crystal & symmetry & theory & bulk modulus B_0 [GPa] \\
\hline
SrHg2Mg2 & I4/mmm & MACE-MPA-0 (machine-learned potential) & 32 \\
In3GaSe3S & Cm, No. 8 & rVV10 & 29 \\
Ag2AuCu & P4/mmm, No. 123 & EAM (force field) & 133 \\
Zr4Nb4SiGe3 & I4mm & DFT (PBEsol) & 158 \\
Cs4KCuO2Te & P4/mmm, No. 123 & MACE-MPA-0+D3(BJ) (machine-learned potential) & 23 \\
LiCaBi & P6_3mc, No. 186 & DFT (PBEsol) & 26 \\
WMo2S2Se4 & Cm, No. 8 & rVV10 & 52 \\
Hf2SiGe & Pmn2_1, No. 31 & PET-OMat-S (machine-learned potential) & 137 \\
Ga3Al3TeSe2S3 & P31m, No. 157 & HSE06+D3(BJ) & 37 \\
CaHfN2 & P4/nmm, No. 129 & DFT (PBEsol) & 126 \\
LaZrN2 & R-3m, No. 166 & MACE-MPA-0 (machine-learned potential) & 186 \\
Ta2TiMo9 & Immm, No. 71 & PET-OMat-S (machine-learned potential) & 229 \\